We ran r2SCAN on r2SCAN+rVV10 geometries on an unsupported 6-cation-layer slab model of the brookite TiO2 (001) surface (reference cell for hkl: 9.2 × 5.4 × 5.1 Å, adsorbate loading per face: 5 H2O per 50 Å²) (remark: not checked against measurements; some molecules are loosely bound and turn easily; sensitive to the arrangement of H) and found that its magnitude of the difference between its faces' vacuum levels is 0.74 eV.
When a free-standing (100) film of 8 cation layers cut from polar orthorhombic (Pca21) ZrO2 (polar axis c, with 2 H2O taken up on each face per 26 Å² cell) is calculated with r2SCAN on r2SCAN+rVV10 geometries (remark: not checked against measurements; sensitive to the arrangement of H), the magnitude of the difference between its faces' vacuum levels is 0.00 eV.
When a free-standing (-101) film of 8 cation layers cut from monoclinic (P21/c) Hf0.5Zr0.5O2 (Hf and Zr in alternate planes, with 1 × (O replaced by NH) on each face per 35 Å² cell) is calculated with LDA on r2SCAN+rVV10 geometries (remark: not checked against measurements; sensitive to the arrangement of H), the magnitude of the difference between its faces' vacuum levels is 0.01 eV.
When a free-standing (001) film of 6 cation layers cut from β (C2/m) Ga2O3 (indexed on a 12.2 × 3.0 × 5.8 Å cell, 2×1 cell, with 2 HF taken up on each face per 37 Å² cell) is calculated with LDA on r2SCAN+rVV10 geometries (remark: not checked against measurements; sensitive to the arrangement of H), the magnitude of the difference between its faces' vacuum levels is 0.00 eV.
We ran r2SCAN+rVV10 on a free-standing (112) slab of tetragonal (P42/nmc) HfO2 with 8 cation layers (reference cell for hkl: 3.6 × 3.6 × 5.2 Å, adsorbate loading per face: 4 H2O per 36 Å²) (remark: not checked against measurements; it may have no barrier to the lower form; some molecules are loosely bound and turn easily; sensitive to the arrangement of H; only metastable) and found that its magnitude of the difference between its faces' vacuum levels is 0.00 eV and its change in ionisation energy from the bare film (from the bulk band edge, mean of both faces) is 0.04 eV.
When a freestanding (110) film of cubic-phase CeO2 (fluorite, space group Fm-3m) with a thickness of 8 cation layers (H2O coverage of 4 per 42 Å² on each side) is calculated with LDA on r2SCAN+rVV10 geometries (remark: not checked against measurements; sensitive to the arrangement of H), the magnitude of the difference between its faces' vacuum levels is 0.00 eV.
When a freestanding corundum-type Al2O3 (α phase, R-3c) nanosheet with (11-20) faces and a thickness of 6 cation layers (reference cell for hkl: 4.8 × 4.8 × 13.0 Å, adsorbate loading per face: 1 NH3 per 36 Å²) is calculated with LDA on r2SCAN+rVV10 geometries (remark: not checked against measurements; sensitive to the arrangement of H), the magnitude of the difference between its faces' vacuum levels is 0.00 eV.
When an isolated AlN(11-20) slab of 10 cation planes built from the P6_3mc wurtzite phase (NH3 coverage of 1 per 27 Å² on each side) is calculated with PBEsol on r2SCAN+rVV10 geometries (remark: not checked against measurements; sensitive to the arrangement of H), the magnitude of the difference between its faces' vacuum levels is 0.00 eV.